formula	symmetry	theory	result	experimental value
Cu7Ge	P-6m2	r2SCAN	theoretical density 9.09 g cm⁻³; decomposition energy ΔEd (compound minus competing phases) 2 meV atom⁻¹; cohesive energy (E_coh) 3.89 eV/atom; DOS at the Fermi level 0.28 per eV per atom	-
Pr₄YAu₂Bi	I4/mcm, No. 140	r²SCAN+rVV10	theoretical density 8.91 g cm⁻³; decomposition energy ΔEd (compound minus competing phases) 12 meV atom⁻¹; DOS at the Fermi level 0.62 per eV per atom	-
Cs4Zr5O12	P-3m1	r²SCAN+rVV10	theoretical density 5.74 g cm⁻³; decomposition energy ΔEd (compound minus competing phases) 45 meV atom⁻¹; cohesive energy (E_coh) 6.35 eV/atom	-
Rb₂S₂	P6̄2m, No. 189	r²SCAN+rVV10	theoretical density 2.88 g cm⁻³; decomposition energy ΔEd (compound minus competing phases) -33 meV atom⁻¹; cohesive energy (E_coh) 3.06 eV/atom	Rb2S2 (phase not stated): density 2.79 g/cm³